Computed values

We ran r²SCAN on Ru5Si3 in P4/mmm and found that its shear modulus is 145 GPa and its E is 372 GPa.
We ran r2SCAN+rVV10 on BeSiS3 in I-42d and found that its shear modulus is 44 GPa and its E is 107 GPa.
When Cs2SnBrCl5 in I4mm is calculated with r²SCAN, the shear modulus is 6 GPa and the E is 16 GPa.
When Pu2C3-type thorium sesquicarbide is calculated with r²SCAN, the shear modulus is 87 GPa and the E is 218 GPa.
We ran r2SCAN+rVV10 on Pb7Bi4Se13 in C2/m and found that its shear modulus is 21 GPa and its E is 55 GPa.
When Ag4NiMnAl2O8 in P2/m is calculated with r2SCAN+U, the shear modulus is 52 GPa and the E is 142 GPa.
We ran r2SCAN+rVV10 on Cs4Pd in I4/mmm and found that its shear modulus is 2 GPa and its E is 4 GPa.
When In5As3S3 in Pmm2 is calculated with r2SCAN+rVV10, the shear modulus is 15 GPa and the E is 39 GPa.
When CaHf6TiCo6PtSb7As in R3m is calculated with r²SCAN, the shear modulus is 58 GPa and the E is 149 GPa.
When Nd2AlO3 in Immm is calculated with GGA-PBEsol, the shear modulus is 88 GPa and the E is 221 GPa.
When PtTiO4 in Cmmm is calculated with r²SCAN, the shear modulus is 91 GPa and the E is 245 GPa.
We ran r²SCAN on Mg5Al6O14 in P2/m and found that its shear modulus is 118 GPa and its E is 292 GPa.
We ran r²SCAN on ThWN3 in Pm-3m and found that its shear modulus is 122 GPa and its E is 322 GPa.
When Cu3In7 in Im-3m is calculated with r²SCAN, the shear modulus is 14 GPa and the E is 40 GPa.
When Ca3AgHgN3 in I4mm is calculated with r2SCAN+rVV10, the shear modulus is 48 GPa and the E is 122 GPa.
When TiV2C3 in C2/m is calculated with r²SCAN, the shear modulus is 220 GPa and the E is 530 GPa.